Computed values

When VK₂Se₃ [P1̄] is calculated with r2SCAN+rVV10, the ΔEf is -1.22 eV per atom.

We ran DFT (r2SCAN) on Ca5Pd6Sn6 [Im-3m] and found that its ΔEf is -0.78 eV per atom.

We ran DFT (r2SCAN) on Y4ScIn3 [R-3m] and found that its ΔEf is -0.47 eV per atom.

We ran DFT (r2SCAN) on Zn₂Au₃Ba₂ [Cmcm] and found that its ΔEf is -0.61 eV per atom.

When NbLaSi [I4/mmm] is calculated with DFT (r2SCAN), the ΔEf is -0.57 eV per atom.

When AlAs [P42/mnm] is calculated with DFT (r2SCAN), the ΔEf is -0.55 eV per atom. Experiment gives AlAs (F-43m) a formation enthalpy of -27.8 kcal/mol (298 K).

We ran r2SCAN+U+rVV10 on Fr2VCl5 [P4/mmm] and found that its ΔEf is -1.92 eV per atom.

We ran DFT (r2SCAN) on KLiPu2O4 [Cmcm] and found that its ΔEf is -2.79 eV per atom.

When Y6Mg5Sb [Cmmm] is calculated with DFT (r2SCAN), the ΔEf is -0.29 eV per atom.

We ran r2SCAN+rVV10 on C16H26Cu2N4O12 [P-1] and found that its ΔEf is -0.49 eV per atom.

We ran DFT (r2SCAN) on TiZrCe₂N₅ [Cmc2₁] and found that its ΔEf is -1.73 eV per atom.

When Tl2CaP2O6 [R-3m] is calculated with DFT (r2SCAN), the ΔEf is -2.25 eV per atom.

We ran DFT (r2SCAN) on Mg2Co5GeB2 [P4/mbm] and found that its ΔEf is -0.20 eV per atom.

When HfRuRhZn [Pmmm] is calculated with DFT (r2SCAN), the ΔEf is -0.65 eV per atom.

When C₁₃H₄O₂S₅ [P1̄] is calculated with r2SCAN+rVV10, the ΔEf is 0.04 eV per atom.

We ran r2SCAN+U on TiMnBa₂O₆ [Fm3̄m] and found that its ΔEf is -2.92 eV per atom.